| compound | symmetry | case | functional | remark | result |
|---|---|---|---|---|---|
| zircon-type HfSiO4 | - | substitutional aluminum impurity at the silicon site complexed with a substitutional fluorine impurity at the oxygen site | r²SCAN | - | complex binding energy (Al_Si[-] + F_O[+] → (Al_Si-F_O)[0], energy cost of separating the pair) 1.11 eV |
| (10-11)-oriented rhombohedral ScHf4N5 surface | R-3m | top layer N, then Hf, Hf, N and Sc | r²SCAN | - | E_vac − EF 3.79 eV |
| V6O13 | C2/m | neutral V vacancy, site 4i at 0.15 0 0.0, V-rich | r²SCAN+U | - | formation energy before relaxation 9.64 eV; change in total magnetic moment -5 μ_B |
| (100)-oriented orthorhombic Sr2ZnHfS5 surface | Cmc2_1 | top layer a half-occupied layer of Sr2ZnHfS5, then Sr2ZnHfS5 | r²SCAN | - | outward relaxation of surface Sr atoms relative to the slab center -0.17 angstrom; outward relaxation of surface Hf atoms relative to the slab center -0.61 angstrom; outward relaxation of surface Zn atoms relative to the slab center -0.36 angstrom |
| diopside (CaMgSi2O6) | C2/c | substitutional aluminum impurity at the magnesium site, under the most favorable growth conditions for the defect | r²SCAN with HSE06 band edges | further charges may be stable | defect formation energy at mid-gap -0.59 eV |
| LaV3O9 | P21/m | Mg on La's site | DD-RSH-CAM | - | charge-state transition level (-/+) referenced to the VBM 2.15 eV; charge-state transition level (-/+) under the CBM 3.52 eV |
| (010)-oriented orthorhombic NaAl5Ti2O12 surface | Pbam | top layer a half-occupied layer of NaAl, then O, from the bulk band edges | r²SCAN | - | VBM depth below vacuum 6.11 eV |
| (110)-oriented tetragonal Sr5TeSe4 surface | I4/m | top layer SrTe, then SrSe, from the bulk band edges | r²SCAN+rVV10 | - | VBM depth below vacuum 5.26 eV |
| tetragonal AgMg2AlS4 | I-42m | neutral aluminum vacancy, Al-rich growth conditions | r²SCAN | - | formation energy before relaxation 7.43 eV; change in total magnetic moment 1 μ_B |
| K2Mg2Si2O7 | P-31m | - | r²SCAN | - | dNN(Si–O) 1.63 angstrom; dNN(Mg–O) 2.12 angstrom; dNN(K–O) 2.74 angstrom |
| monoclinic Ca2FePtO6 | P2_1/c | - | r²SCAN | - | dNN(Fe–O) 1.90 angstrom; dNN(Pt–O) 2.00 angstrom; dNN(Ca–O) 2.31 angstrom |
| Si | - | migration of the hafnium interstitial, singly positive, unpaired electrons: 3 | HSE06 | If the spin changes on the way, to 1 unpaired electrons, the barrier in r2SCAN could be as low as 2.18 eV; If the spin changes on the way, to 1 unpaired electrons, the barrier in HSE06 could be as low as 2.21 eV | three-dimensional diffusion barrier 2.56 eV |
| (110)-oriented cubic Ru2FeSn surface | Fm-3m | top layer Ru2FeSn, then Ru2FeSn | r²SCAN | - | outward relaxation of surface Fe atoms relative to the slab center -0.11 angstrom; outward relaxation of surface Ru atoms relative to the slab center -0.09 angstrom; outward relaxation of surface Sn atoms relative to the slab center 0.20 angstrom |
| monoclinic Ca2Sb2S5 | P2_1/c | antimony vacancy, Wyckoff position 4e at (0.12, 0.74, 0.57) | HSE06 | - | charge-state transition level (-/+) referenced to the VBM 0.84 eV; charge-state transition level (-/+) under the CBM 1.30 eV; charge-state transition level (2-/-) referenced to the VBM 1.18 eV; charge-state transition level (2-/-) under the CBM 0.96 eV; charge-state transition level (3-/2-) referenced to the VBM 1.38 eV; charge-state transition level (3-/2-) under the CBM 0.76 eV |
| tetragonal HfTiO4 | I4_1/a | hafnium vacancy | HSE06 | - | charge-state transition level (3+/4+) referenced to the VBM 1.26 eV; charge-state transition level (3+/4+) under the CBM 3.71 eV; charge-state transition level (4-/0) referenced to the VBM 1.65 eV; charge-state transition level (4-/0) under the CBM 3.32 eV |
| monoclinic Li4SeO5 | C2/c | interstitial hydrogen | r²SCAN with HSE06 band edges | - | emission linewidth at 300 K for hole capture by the 0 charge state 0.87 eV |
| rhombohedral Fe4CoGa2 | R-3m | neutral iron vacancy, Wyckoff position 6c at (0, 0, 0.43), Fe-rich limit | r²SCAN | - | formation energy before relaxation 1.08 eV; change in total magnetic moment -1.6 μ_B |
| MnRhGe | Ima2 | (011) surface, ending in 2 Rh over 2 Ge, Mn and Mn | r²SCAN | - | E_vac − EF 4.57 eV |
| SrAgAs | P63/mmc | (10-12) surface, ending in AgAs over 2 Sr | r²SCAN | - | outward relaxation of surface Ag atoms relative to the slab center -0.07 angstrom; outward relaxation of surface As atoms relative to the slab center -0.18 angstrom |
| monoclinic ZnInGeAs3 | Cm | substitutional magnesium impurity at the indium site, under the most favorable growth conditions for the defect | r²SCAN+rVV10 with HSE06 band edges | - | formation energy (charge 0, Fermi level at VBM) 0.59 eV; formation energy (charge -1, Fermi level at VBM) 0.63 eV |
| monoclinic HfZrO4 | Pc | substitutional aluminum impurity at the hafnium site complexed with a substitutional yttrium impurity at the hafnium site, ordered arrangement of the alloy atoms | PBE0 | - | complex binding energy (Al_Hf[-] + Y_Hf[-] → (Al_Hf-Y_Hf)[2-], energy cost of separating the pair) -0.02 eV |
| Mg4Sb2O9 | P-3c1 | F on O's site, site 12g at 0.03 0.35 0.91, in the growth that favours it most | r²SCAN with HSE06 band edges | - | defect formation energy at mid-gap 0.28 eV |
| ZnRhF5 | C2/c | F vacancy, site 4e at 0 0.12 0.25, in the growth that favours it most | r²SCAN with HSE06 band edges | - | defect formation energy at mid-gap 1.27 eV |
| (10-10)-oriented hexagonal BaSrAs2 surface | P-62m | top layer Ba, then 2 As, from the bulk band edges | r²SCAN+rVV10 | - | VBM depth below vacuum 2.99 eV |
| Mo0.233V0.767B | Cmcm | random-alloy phase | r²SCAN | - | mean Mo–B NN distance 2.30 angstrom; mean V–B NN distance 2.27 angstrom |
| monoclinic Cs3Tb2DyS6 | C2/m | substitutional zirconium impurity at the terbium site, under the most favorable growth conditions for the defect | r²SCAN+rVV10 with HSE06 band edges | further charges may be stable | formation energy (charge +1, Fermi level at VBM) -2.00 eV; formation energy (charge 0, Fermi level at VBM) 0.51 eV; formation energy (charge -1, Fermi level at VBM) 3.90 eV; formation energy (charge -2, Fermi level at VBM) 7.48 eV |
| monoclinic InGaZnO4 | P2/m | substitutional fluorine impurity at the oxygen site complexed with a substitutional nitrogen impurity at the oxygen site, ordered arrangement of the alloy atoms | PBE0 | - | complex binding energy (F_O[+] + N_O[0] → (F_O-N_O)[+], energy cost of separating the pair) 0.04 eV; complex binding energy (F_O[+] + N_O[-] → (F_O-N_O)[0], energy cost of separating the pair) 0.62 eV |
| AlN | - | substitutional antimony impurity at the aluminum site | HSE06 | further charges may be stable | charge-state transition level (0/2+) referenced to the VBM 3.24 eV; charge-state transition level (0/2+) under the CBM 2.36 eV; charge-state transition level (2-/0) referenced to the VBM 4.78 eV; charge-state transition level (2-/0) under the CBM 0.82 eV |
| (131)-oriented monoclinic YSc2In3Se6 surface | C2/m | top layer 2 Se, then YSc2In3Se2 | r²SCAN+rVV10 | - | outward relaxation of surface Se atoms relative to the slab center -0.10 angstrom |
| Ag2Zr(SeO3)2F2 | Cmce | (010) surface, ending in AgO over Se, from the bulk band edges | HSE06 | - | VBM depth below vacuum 5.85 eV |
| tetragonal AgIn3P2Se2 | P-4m2 | substitutional oxygen impurity at the phosphorus site | r²SCAN+rVV10 with HSE06 band edges | further charges may be stable | unpaired-electron count n_unp at a net charge of 0 1 |
| h-BN | P63/mmc | N on B's site | PBE0 | - | charge-state transition level (0/+) referenced to the VBM 2.35 eV |